Computed values

| Compound | Case | Method | Remark | Coverage-induced shift of the transition-state energy from its clean-surface value, both relative to the gas phase [eV] |
|---|---|---|---|---|
| reaction SiH3N(CH3)2* → SiH2N(CH3)2* + H* on Si-terminated IrSi(011) (axes b < a < c) precovered with 19.1 Ir per nm² | 1.57 nm² cell | optB88-vdW//rev-vdW-DF2 | the same calculation in rev-vdW-DF2 missed its lab check on clean surfaces' barriers; the saddle is mainly another motion than the bond's breaking; the clean surface's value is doubtful | -0.17 |
| cleavage of SiH2I2* into SiH2I* + I* on a NbSi2(10-12) slab terminated by Si and pre-covered by 7.8 CH3 per nm² | 1.53 nm² cell | optB88-vdW//rev-vdW-DF2 | the same calculation in rev-vdW-DF2 missed its lab check on clean surfaces' barriers; the saddle has no imaginary mode on a rigid slab; the surface itself rearranges; the layer rearranges into a higher form than its reference, and a lower one may exist; may include a further rebuilding of the surface; an earlier saddle may be higher; it binds differently on the clean surface | 1.83 |
| AlH(CH3)2* ⟶ AlH(CH3)* + CH3* on Al/Rh-terminated RhAl(110) with a PF3 areal density of 3.0 per nm² | 1.01 nm² cell | r²SCAN+rVV10//rev-vdW-DF2 | the same calculation in rev-vdW-DF2 missed its lab check on clean surfaces' barriers; the layer rearranges into a higher form than its reference, and a lower one may exist; the clean surface's value is doubtful | 0.21 |
| reaction Rh(EtCp)(chd)* → Rh(cyclo[C(CHCH3)CHCHCHCH])(chd)* + H* on Rh(111) precovered with 7.6 CO per nm² | 1.57 nm² cell, chd: 1,3-cyclohexadiene | RPBE//rev-vdW-DF2 | - | 0.58 |
| the reaction MoHCp(CO)3* → MoH(cyclo[CCHCHCHCH])(CO)3* + H* on Mo(110) precovered with 11.4 H per nm² | 1.75 nm² cell | optB88-vdW//rev-vdW-DF2 | the same calculation in rev-vdW-DF2 missed its lab check on clean surfaces' barriers; the barrier may be far too high, as the path may not begin at the reactant's lowest pose; it binds differently on the clean surface | 1.05 |
| elementary step Si3H8* → SiH3SiH2SiH2* + H* on NiSi(111) (Ni/Si termination) precovered with 1.9 ethylcyclopentadienyl (EtCp) per nm² | 1.54 nm² cell | r²SCAN+rVV10//rev-vdW-DF2 | the same calculation in rev-vdW-DF2 missed its lab check on clean surfaces' barriers; a lower path, on which other bonds change too, may exist; the clean surface's value is doubtful; the clean surface's cell may differ in width | 0.69 |
| reaction of adsorbed IrCl(CO)3 with adsorbed hydrogen to form adsorbed Ir(CO)3 and adsorbed HCl on Al/Ir-terminated IrAl(110) carrying 7.8 preadsorbed H atoms per nm² | 1.02 nm² cell | rev-vdW-DF2 | this method missed its lab check on clean surfaces' barriers; the layer rearranges into a higher form than its reference, and a lower one may exist; the clean surface's value is doubtful | 0.38 |
| the reaction CO2* → CO* + O* on Ni-terminated δ-Ni2Si(100) (axes b < a < c) precovered with 5.7 CO per nm² | 1.05 nm² cell | r²SCAN+rVV10//rev-vdW-DF2 | the same calculation in rev-vdW-DF2 missed its lab check on clean surfaces' barriers; the layer rearranges into a higher form than its reference, and a lower one may exist; it binds differently on the clean surface | 0.33 |